When Cu<sub>3</sub>GeS<sub>3</sub>Br (Pm, #6) is calculated with DFT-r2SCAN, the V/N is 19.4 Å^3/atom.
We ran DFT-r2SCAN on Li2LaIrH8 (P-3) and found that its V/N is 9.4 Å^3/atom.
When Sc3NiC4 (Immm) is calculated with DFT-r2SCAN, the V/N is 11.1 Å^3/atom.
We ran DFT-r2SCAN on NaSr<sub>3</sub>TaO<sub>6</sub> (R-3c, #167) and found that its V/N is 14.6 Å^3/atom.